DFT results

ωB97M-V/SMD//B3LYP-D4 predicts that the acidic hydrolysis of the SiC or SiCO cluster model Si(OH)3-CH2CH2SiH3 at its Si–C bond by H3O⁺ in the aqueous phase (microsolvated by 3 additional H2O, c(etchant) = 1 mol/L, dissociative path) (remark: this method missed its lab check; probably too high, as the hydronium must stay beside the bond) has a ΔG(separated reactants → reactant complex) at 25 °C of 27.0 kJ mol⁻¹, a Gibbs energy of the first transition state relative to the separated reactants (Si-C breaks and 2 H transfers, 25 °C) of 188.9 kJ/mol, a ΔG(intermediate) vs. separated reactants (bond broken, site left vacant, 25 °C) of 107.4 kJ mol⁻¹ and a G(product complex) − G(separated reactants) at 25 °C of -58.1 kJ mol⁻¹. rev-vdW-DF2 gives subsurface interstitial F under the Al/Ni-terminated NiAl(110) surface (1.4 F atoms/nm², most stable site up to 2.15 Å deep) (remark: this method missed its lab check on pure metals) a fluorine incorporation energy for μ_F = E(HF) − ½ E(H2) (gas-phase references, negative if exothermic) of 2.17 eV.